First-principles data

When IrRhCuGa in F-43m is calculated with DFT (PBEsol), the formation energy is -0.25 eV/atom. We ran HSE12+SOC on TaNi2B2 in I4/mmm and found that its calculated band-gap energy is 0.00 eV. When LiGaSSe in I2_12_12_1 is calculated with DFT (PBEsol), the volume per atom is 21.3 Å³/atom. We ran WC on CaMg2Cu3 in P4/mmm and found that its calculated band-gap energy is 0.00 eV. When HfTi3C2 in Pm is calculated with HSEsol, the calculated band-gap energy is 0.00 eV. We ran r2SCAN meta-GGA on Al4InP4Sb in I-4 and found that its directionally averaged hole effective mass (harmonic mean) is 0.320 m_0, its ω_max(Γ) of the simulation cell is 428.9 cm^-1 and its mixing enthalpy with respect to I-4 In5P4Sb and I-4 Al5P4Sb is 3.583 meV per atom. When PbSbO2Br in P2_1/m is calculated with HSE06 hybrid DFT, the formation energy is -1.21 eV/atom. We ran r2SCAN meta-GGA on Si3Se4 in Pbam and found that its longest Si bond length in the first coordination shell is 3.185 Å. When Ta2NbWGe2Si6 in I4mm is calculated with r2SCAN meta-GGA, the formation energy is -0.29 eV/atom. When Sr2WAlO6 in Fm-3m is calculated with r2SCAN meta-GGA, the near-Fermi-level density of states (DOS, window half-width ≈ 0.4 eV) is 0.427 states/eV per atom and the ω_max(Γ) of the simulation cell is 862.3 cm^-1. When Y3AgAuIn in I4/mmm is calculated with optB86b-vdW, the calculated band-gap energy is 0.00 eV. We ran SevenNet-l3i5 (machine-learned potential) on Co2AgAl in P3m1 and found that its elastic stiffness c44 is 36.20 GPa, its νH is 0.400, its longitudinal acoustic velocity (polycrystalline average) is 5.516 km/s, its transverse elastic wave velocity in the polycrystal is 2.254 km/s and its ΘD (elastic) is 316.5 K. When Sc3Al2N5 in R-3m (+3% biaxial strain in the (0001) plane) is calculated with r²SCAN-L, the volume per atom is 10.6 Å³/atom. We ran SOGGA on KAgZn3SO3 in Cm and found that its calculated band-gap energy is 0.54 eV. We ran DFT (PBEsol) on Sc3InS in Pm-3m and found that its bulk modulus K is 83 GPa. When YLuPBiO8 in I-4m2 is calculated with DFT-LDA (remark: doubtful: it includes the strain energy of another functional's geometry), the formation energy is -2.73 eV/atom.